Computed values

With DFT-PBEsol, we obtain for the band of the C-H stretch of CH3 bonded to N (the 2nd highest in wavenumber of 3 such; 2 modes per cell) at the reacting site after the step SiMe3(NMe2) → SiMe3* + NMe2* on Al2O3(0001) (α phase, bare surface) (1.4 nm² cell) (remark: not checked against measurements; the product may have lower forms; rough, from few k-points) an infrared intensity (per cell, summed over both in-plane directions) of 59 km/mol. Calculations on the band of the Hf-N stretch of NH bonded to Hf and Si (mixed with the skeletal bend at Si bonded to N and three Si; one mode per cell) at the reacting site after the step N-H* + HfCl4 → N-HfCl3* + HCl on Si(100)-(2×1), with one NH2 and one H on each dimer, and every NH2 on the same side of the row (1.2 nm² cell) with DFT-PBEsol (remark: not checked against measurements; the product may have lower forms; rough, from few k-points) yield an infrared intensity (per cell, summed over both in-plane directions) of 130 km/mol. With DFT-PBEsol, we obtain for the band of the symmetric Si-C stretch of CH3 bonded to Si (mixed with the Si-N stretch of N bonded to two C and Si; one mode per cell) at the reacting site after the step O-H* + SiMe2(NMe2)2 → O-SiMe2(NMe2)* + HNMe2 on α-cristobalite SiO2(101) slab bearing 4.9 single silanols (≡Si-OH) per square nanometer of surface (1.6 nm² cell) (remark: not checked against measurements; the product may have lower forms; less sure, as it couples to atoms that were held; rough, from few k-points) an infrared intensity (per cell, summed over both in-plane directions) of 40 km/mol. Calculations on the band of the umbrella of CH3 bonded to C (one mode per cell) at the reacting site after the step EtSH → SEt* + H* (EtSH dissociates at a bond to H) on bare Mo(110) (1.1 nm² cell) with DFT-PBEsol (remark: not checked against measurements; the product may have lower forms) yield an infrared intensity (per cell, field normal to the surface) of 0.0 km/mol.